Simulation summary

* tetragonal Mg1 Pd3 Sr2 Zn4 [No. 115]: DFT (r2SCAN) absorption cross section per particle volume (C_abs/V) for a small sphere immersed in water, 400 to 700 nm 31 μm²/μm³, absorption cross section per particle volume (C_abs/V) for a small sphere immersed in water, 700 to 1350 nm 4.0 μm²/μm³
* cubic Cu1 Hf1 Rh1 Sn1 [No. 216]: DFT (r2SCAN) absorption cross section per particle volume (C_abs/V) for a small sphere immersed in water, 400 to 700 nm 11 μm²/μm³, absorption cross section per particle volume (C_abs/V) for a small sphere immersed in water, 700 to 1350 nm 2.3 μm²/μm³
* TaNbPd4 [Pmmm]: DFT (r2SCAN) absorption cross section per particle volume (C_abs/V) for a small sphere immersed in water, 400 to 700 nm 11 μm²/μm³, absorption cross section per particle volume (C_abs/V) for a small sphere immersed in water, 700 to 1350 nm 4.9 μm²/μm³
* tetragonal Al2 Si1 Zr1 [No. 119]: DFT (r2SCAN) absorption cross section per particle volume (C_abs/V) for a small sphere immersed in water, 400 to 700 nm 6.5 μm²/μm³, absorption cross section per particle volume (C_abs/V) for a small sphere immersed in water, 700 to 1350 nm 2.9 μm²/μm³